Simulation summary

compound & system & theory & remark & stable charge state at the Si VBM [e] & charge state of lowest formation energy at the Si conduction band minimum [e] \\
\hline
(Si2O)≡As in place of (Si2O)≡Si• near the HfO$_{2}$/Si(001) interface & 0.5 Å into the Si from interface 1, the upper (001) face of Si against HfO2 & HISS & one site in one model; shallow levels aren't counted & 0.00 & -2 \\
Si vacancy with added H near the interface of Si$_{4}$O$_{5}$N$_{2}$ on Si(001) & 1.0 Å into the Si from interface 1 & TASK & one site in one model; shallow levels aren't counted; the passivant doesn't stay bonded at the defect; the defect moves or rebonds away from this site & 1 & -1 \\